According to r2SCAN+rVV10, an α-In₂Se₃-type Ga₂Se₃ monolayer (at -4% biaxial strain, uniform polarization reversal at fixed lattice, starting with the fourfold metal below and sixfold above, s is the path length over all atoms) (remark: not checked against measurements) has an energy relative to the start at s = 0.27 Å of 5.0 meV per 5-atom cell, an energy relative to the start at s = 0.54 Å of 14.7 meV per 5-atom cell, an energy relative to the start at s = 0.82 Å of 30.2 meV per 5-atom cell, an energy relative to the start at s = 1.11 Å of 47.7 meV per 5-atom cell, an energy relative to the start at s = 1.4 Å of 65.2 meV per 5-atom cell and an energy relative to the start at s = 1.71 Å of 82.9 meV per 5-atom cell.